Within PBEsol+SOC, tetragonal PdNiCo4Y6 [#139] is found to have a density of electronic states g(E) within roughly 0.4 eV on either side of the Fermi level of 0.674 states/eV per atom, a largest atomic spin magnetic moment of 0.858 μ_B and a maximum magnitude of the site-projected orbital moment of 0.056 μ_B.
Within TM, hexagonal ZrYB4 [#191] (superlattice, 1/1 stacking) is found to have a density of electronic states g(E) within roughly 0.4 eV on either side of the Fermi level of 0.235 states/eV per atom.
Within DFT-r2SCAN, monoclinic Ni10CrV [#12] (remark: doubtful) is found to have a density of electronic states g(E) within roughly 0.4 eV on either side of the Fermi level of 1.038 states/eV per atom, a spin polarization ratio near the Fermi energy of -24.10 %, an arithmetic mean of the Voigt and Reuss shear moduli of 104.0 GPa, a VRH Young's modulus of 266.9 GPa, a highest Γ-point phonon frequency of the simulation cell of 306.8 1/cm and a largest atomic spin magnetic moment of 2.597 μ_B.
Ru3RhSn8 [P422] (+2% biaxial strain in the (100) plane, other dimensions held) was studied in DFT-PBEsol, where its density of electronic states g(E) within roughly 0.4 eV on either side of the Fermi level equals 0.598 states/eV per atom, its elastic strain energy equals 14.03 meV per atom and its ⟨σ∥⟩ (tension positive) equals 5.521 GPa.
AlB2-type WB2 [P6/mmm] was studied in optB86b-vdW, where its density of electronic states g(E) within roughly 0.4 eV on either side of the Fermi level equals 0.445 states/eV per atom.
Within HSE12, L12 Cu3Pt is found to have a density of electronic states g(E) within roughly 0.4 eV on either side of the Fermi level of 0.216 states/eV per atom.
Within DFT-HSE06, monoclinic RhCo2Y2Ge [#12] is found to have a density of electronic states g(E) within roughly 0.4 eV on either side of the Fermi level of 0.477 states/eV per atom, an arithmetic mean of the Voigt and Reuss shear moduli of 46.89 GPa, a VRH Young's modulus of 126.0 GPa, a highest Γ-point phonon frequency of the simulation cell of 296.8 1/cm, an energy of mixing ΔE_mix (reference states: Y2Rh3Ge and Y2Co3Ge, both in space group R-3m) of -1.578 meV per atom and a Poisson's ratio (Voigt–Reuss–Hill average) of 0.344.
Within mBEEF, AlB2-type NbB2 [P6/mmm] is found to have a density of electronic states g(E) within roughly 0.4 eV on either side of the Fermi level of 0.330 states/eV per atom.
tetragonal SnInCo2Fe8 [#139] was studied in DFT-r2SCAN, where its density of electronic states g(E) within roughly 0.4 eV on either side of the Fermi level equals 0.641 states/eV per atom, its spin polarization ratio near the Fermi energy equals -52.87 % and its largest atomic spin magnetic moment equals 2.936 μ_B.
Within vdW-DF-cx, tetragonal GaIr2Zr [#139] is found to have a density of electronic states g(E) within roughly 0.4 eV on either side of the Fermi level of 0.264 states/eV per atom.
Within vdW-DF-cx, trigonal V4Hf2CN5 [#156] (in the unit cell of Hf2Ti4CN5) is found to have a density of electronic states g(E) within roughly 0.4 eV on either side of the Fermi level of 0.694 states/eV per atom.
Within DFT-PBEsol, tetragonal Ti2Ge [#140] is found to have a density of electronic states g(E) within roughly 0.4 eV on either side of the Fermi level of 0.660 states/eV per atom and a highest Γ-point phonon frequency of the simulation cell of 349.8 1/cm.
Within DFT-PBEsol, monoclinic Ru2Mg2O8ClF [#8] is found to have a density of electronic states g(E) within roughly 0.4 eV on either side of the Fermi level of 0.502 states/eV per atom, a spin polarization ratio near the Fermi energy of 40.89 %, a highest Γ-point phonon frequency of the simulation cell of 922.8 1/cm and a largest atomic spin magnetic moment of 0.405 μ_B.
tetragonal Cd2La3 [#139] was studied in DFT-PBEsol, where its density of electronic states g(E) within roughly 0.4 eV on either side of the Fermi level equals 1.068 states/eV per atom and its highest Γ-point phonon frequency of the simulation cell equals 122.1 1/cm.
Within DFT (LDA), tetragonal RhFr2F5 [#123] is found to have a density of electronic states g(E) within roughly 0.4 eV on either side of the Fermi level of 0.713 states/eV per atom, a spin polarization ratio near the Fermi energy of -4.88 % and a largest atomic spin magnetic moment of 0.115 μ_B.
Within DFT-PBEsol, orthorhombic ZnSi [#62] is found to have a density of electronic states g(E) within roughly 0.4 eV on either side of the Fermi level of 0.281 states/eV per atom.